Calculated properties

| crystal | system | theory | remark | mean internuclear distance r of the bonds taking part in the stretch [angstrom] | Cartesian force constant of the bonded pair projected onto the bond axis [eV/Å²] | contribution of the assigned motion to the band [%] |
|---|---|---|---|---|---|---|
| (101) surface of α-cristobalite SiO2 with 4.9 Q³ silanols/nm² | band of the Si-O stretch of OH bonded to Si (the higher in wavenumber of 2 such; one mode per cell) at the reacting site after the step O-SiH3* + H2O → O-SiH2(OH)* + H2 (earlier: SiH3(NiPr2) binds at O-H and loses NiPr2 as HNiPr2), 1.6 nm² supercell | r²SCAN+rVV10 | the product may have lower forms | 1.616 | 28.1 | 79 |